DFT results

Al(N(CH3)2)2(C5H5) adsorbed on the mixed Al–Ni termination of NiAl(110) by optB88-vdW//rev-vdW-DF2 (remark: the same calculation in rev-vdW-DF2 missed its lab check on binding energies) => harmonic free energy of adsorption at 10 Pa (200 °C) -0.91 eV, harmonic free energy of adsorption at 10 Pa (300 °C) -0.57 eV, harmonic free energy of adsorption at 10 Pa (400 °C) -0.23 eV
the gas-phase dissociation LuI2⁺ → LuI⁺ + I by ωB97M-V//ωB97X-D3(BJ) (remark: not checked against measurements) => dissociation energy at 0 K 3.22 eV
Si substituting for Co at the coincidence interface of Si-terminated CoSi2(111) with β-Si3N4(0001), Γ = 1/0.49 nm⁻² (antisite atoms), 4:1 surface-cell registry, azimuthal rotation 0°, Si3N4 strained -1.2% and -1.2% by RPBE (remark: the same calculation in r2SCAN missed its lab check; an idealized interface, with no sites tried inside the Si3N4; the fracture surfaces are metastable) => Rice-Wang change in the work of separation per antisite atom (negative if embrittling) (antisite atom on the CoSi2 fracture surface) -0.32 eV
[Fe(CN)(H2O)5]⁺ cation in water, octahedral, quintet, ligand bound by 1 C; ligand, in any protonation state: cyanide by ωB97M-V/SMD//B3LYP-D4 with no outer waters => HOMO energy -8.799 eV, LUMO energy (may be a diffuse state) 0.491 eV, continuum solvation energy -396.0 kJ/mol, dipole moment (about the center of mass) 15.45 D
gas-phase ion-pair dissociation e⁻ + TeBr2 → TeBr⁺ + Br⁻ + e⁻ by r2SCAN-D4//ωB97X-D3(BJ) (remark: not checked against measurements) => thermochemical threshold energy at 0 K 7.36 eV
H_i defect in amorphous In-Ga oxide, cation ratio In:Ga = 1:5, structure 4, 180 atoms per cell, EF = EC, μ = ½E(H2) by HISS (remark: a learned potential made the glass; not checked against measurements) => formation energy at the most stable site (charge +1) -0.23 eV, formation energy at the most stable site (charge -1, counting only the hydride at -1) -0.44 eV
inward diffusion of H at the Si-terminated MnP-type RhSi(011) surface, axes b < a < c, 1.3 H atoms/nm², from its most stable site up to 2.15 Å deep to that 2.15 to 4.3 Å deep by rev-vdW-DF2 (remark: not checked against measurements) => overall barrier (without zero-point energy) 0.48 eV, zero-point correction to the barrier 0.03 eV, rate prefactor (300 °C) 8.6e+12 s⁻¹
reaction Ru(EtCp)2* + O* → Ru(cyclo[C(CHCH3)CHCHCHCH])(EtCp)* + OH* on Ru(0001) precovered with 5.0 O per nm², in-plane cell area 1.59 nm² by r2SCAN+rVV10//rev-vdW-DF2 (remark: the same calculation in rev-vdW-DF2 missed its lab check on clean surfaces' barriers; no saddle, and the path may rise further) => energy of the proposed path's top above the separately adsorbed reactants 1.50 eV
cleavage of fluorine from surface-bound SiH2F2, with SiH2F and F both staying adsorbed, on tetragonal WSi2(112) terminated by silicon by harmonic transition-state theory on optB88-vdW//rev-vdW-DF2 (remark: the same calculation in rev-vdW-DF2 missed its lab check on barriers) => log10 of the forward rate constant in s⁻¹ (200 °C) 4.7, log10 of the forward rate constant in s⁻¹ (300 °C) 5.8, log10 of the forward rate constant in s⁻¹ (400 °C) 6.6, log10 of the backward rate constant in s⁻¹ (300 °C, per site at unit coverages) -1.9, log10 of the reaction probability per collision from the gas (300 °C) -6.9
TiN(100)-supported Ag_6 cluster (bare support), not reacted with the substrate by r2SCAN+rVV10 (remark: this method missed its lab check; a larger cell may hold a lower, longer shape) => energy of the heaped or upright form less the flat-lying form 0.24 eV
a-WO3 surface (4.1 OH nm⁻²) representing the native oxide of tungsten, reaction C2H5O* → C2H4O + H* at a full inhibitor layer of ethanol (bound by EtOH + OH* → C2H5O* + H2O; 3.4 per nm²), A = 1.46 nm² per cell by r2SCAN+rVV10 (remark: may be too low, as electrons probably enter the slab's coarsely sampled conduction band; one patch of a glass that a learned potential made) => C-H distance at the transition state (a bond that the reaction breaks) 1.50 Å, lower bound on the transition state's imaginary frequency 1545 cm-1
ZrSiO4 [I4_1/amd], interstitial Li by HSE06 => distance from the Li atom to its nearest neighbour, O (charge +1) 1.82 Å, distance from the Li atom to its nearest neighbour, O (charge 0) 1.84 Å
a-In–Ga–Zn–O with cation ratio In:Ga:Zn = 3:2:1, In atom (neighbours O at 2.08, 2.12, 2.13 and 2.22 Å; nearest metal Ga at 2.95 Å; 5.17 Å from the defect) at an O vacancy (charge +1; the missing O was bonded to 1 In, 1 Ga and 1 Zn; nearest metals Zn at 2.1 Å, In at 2.4 Å, Ga at 2.4 Å, Ga at 2.6 Å and Zn at 3.2 Å) by LAK on r2SCAN geometries (remark: not checked against measurements; a learned potential made the glass; the isotropic part lacks core polarization; this form is never the stable one in HSE06) => isotropic ¹¹⁵In hyperfine coupling 1099 MHz, principal ¹¹⁵In hyperfine value (smallest in size) 1038 MHz, principal ¹¹⁵In hyperfine value (middle in size) 1039 MHz, principal ¹¹⁵In hyperfine value (largest in size) 1220 MHz
adsorbate-free Pt(111) surface, ordered monolayer of the thiol C12H10S (R-SH → RS* + ½ H2, R = biphenyl-4-yl), 4.28 molecules/nm², 2 per cell by rev-vdW-DF2 (remark: this kind of calculation missed its lab check) => monolayer thickness (from the uncoated surface's top atom to the molecules', not counting H) 9.2 Å
Co(0001) (clean surface), reaction Ru(EtCp)2 → C14H17Ru* + H* (by C-H scission; Ru(EtCp)2 = bis(ethylcyclopentadienyl)ruthenium) at a full inhibitor layer of ethanol (bound by EtOH → C2H5O* + ½ H2; 5.4 per nm²), A = 1.47 nm² per cell by optB88-vdW//r2SCAN+rVV10 (remark: not checked against measurements; an unconfirmed saddle; the inhibitors move aside, over an unknown barrier) => transition-state energy (relative to the separated reactants) 1.95 eV, activation barrier (from the adsorbed state) 2.74 eV, shift of the transition-state energy by the inhibitor (inhibited less uninhibited surface, each at its best site) 2.40 eV
C solute at an interstitial site of the Σ27 (1 -4 1)/(-11 -4 5) asymmetric boundary in fcc Cu, 35.4°, number 47 of 65 candidate sites, most stable first, ranked by a machine-learned force field, solute areal density 1.23 nm⁻² by r2SCAN + Landauer transport (remark: this method missed its lab check on pure metals' clean boundaries) => specific resistance added to the clean boundary's 0.109 fΩ m², specific resistance 0.276 fΩ m², mean electron reflection probability 23.8 %, Landauer conductance per area 0.8617 ×10¹⁵ S/m²
Si-terminated TaSi2(10-12) slab with O substituted at one Si site 0.4 Å below the surface, structural relaxation displaces oxygen from the site by RPBE on rescaled rev-vdW-DF2 geometries (remark: the same calculation in rev-vdW-DF2 missed its lab check on pure metals) => substitution energy (O taken from gaseous H2O minus H2, Si returned to solid Si) -0.38 eV, segregation energy (from the like site 4.2 Å deep, negative if this site is favored) -3.42 eV
amorphous InGaZnO4 with 6.9 OH per nm², surface O atom (bonded to Zn, and to Mo of the adsorbate; 0.2 Å below the adsorbate-free surface's top heavy atom) beside intact adsorbed MoF6, coverage 0.86 per nm² by r2SCAN+rVV10 (remark: one small patch, and a learned potential made the glass; the surface is metastable, as it has a lower form; at best metastable, as a reacted form is lower; a bond of the surface opens) => bond length O-Zn 2.05 Å, bond length O-Mo (to the adsorbate) 1.75 Å
fluorite-type LuH2 [Fm-3m], r2SCAN structure by r2SCAN => mean Fermi velocity 7.88 ×10⁵ m/s
diamond cubic Si [Fd-3m], interstitial Y, charge +1, spin 1, about C3v symmetry, nucleus: Y with 10 Si at 2.56 to 2.87 Å, part of the defect and with the most spin by PBEsol on HSE06 geometries (remark: hardly checked against measurements for such a metal; the ground state is unsure; the orbital term is left out, and may be large; the isotropic part lacks core polarization) => isotropic ⁸⁹Y hyperfine coupling a 0.10 MHz, axial ⁸⁹Y hyperfine coupling b (A∥ = a + 2b) 0.52 MHz
gas-phase reaction Al(NMe2) → Al + NMe2 by a collision-limit estimate on PBE0-D3(BJ) (remark: not checked against measurements) => log10 of an upper bound on the high-pressure rate constant in s⁻¹ (200 °C) -21.8, log10 of an upper bound on the high-pressure rate constant in s⁻¹ (300 °C) -15.0, log10 of an upper bound on the high-pressure rate constant in s⁻¹ (400 °C) -10.3
4H-SiC [P63mc], interstitial B, net spin 0 μB at charge +3 and 1 μB at charge +2, in a metastable form at charge +2 by HSE06 + one-dimensional multiphonon theory (remark: one vibration describes it poorly; from an extrapolated curve; near or past the s-wave limit, so it only shows fast capture; such values missed their lab check badly, and real capture can be far faster) => direct multiphonon capture cross-section at 300 K (electron capture at charge +3) 3.2e-13 cm², direct multiphonon capture cross-section at 150 K (electron capture at charge +3) 5.8e-13 cm², direct multiphonon capture cross-section at 450 K (electron capture at charge +3) 2.4e-13 cm², direct multiphonon capture coefficient at 300 K (electron capture at charge +3) 6.3e-06 cm³/s, activation energy of the capture cross-section near 300 K (electron capture at charge +3) -0.02 eV
SiMe3(OEt) adsorbed on diamond(100)-(2×1), with one H on each dimer atom, coverage 0.99 per nm², intact by r2SCAN+rVV10 => net Bader charge on the adsorbate -0.01 e, vacuum level shift on adsorption -0.22 eV
H-terminated Si0.5Ge0.5(100)-(2×1) (one H per dimer atom), reaction Ge2H6 → GeH2(GeH3)* + H* (opening one of the surface's Si-Ge bonds), A = 1.22 nm² per cell by HSE06-D3(BJ)//r2SCAN+rVV10 (remark: r2SCAN+rVV10 missed its lab check on barriers; one random arrangement of the alloy) => activation barrier (from the adsorbed state) 2.07 eV, transition-state energy (relative to the separated reactants) 1.51 eV